r²SCAN+SOC run on ordered Ga₀.₃₇₅Al₀.₆₂₅As [Cm, #8], neutral point defect Gaᵢ, 64-atom cell, from the pure elements (remark: doubtful: it includes the strain energy of another functional's geometry) finished: defect formation enthalpy ΔH_f = 3.23 eV
rVV10 run on PH₄Br [P4/nmm, #129], neutral point defect Hᵢ, 48-atom cell, from the pure elements finished: defect formation enthalpy ΔH_f = 2.39 eV